formula; space group; system; theory; remark; N 1s binding-energy shift from the defect-free crystal in the initial-state approximation (average of 2 atoms 3.6 Å from the defect center) [eV]; initial-state chemical shift of the nitrogen 1s binding energy for one atom 4.4 Å from the centre of the defect, referenced to the perfect lattice [eV]
β-silicon nitride; P63/m; Ge(N) defect, N site (3 × Si, 1.73–1.74 Å), q = +3; DFT-r2SCAN; such values missed their lab check; 1.35; 3.13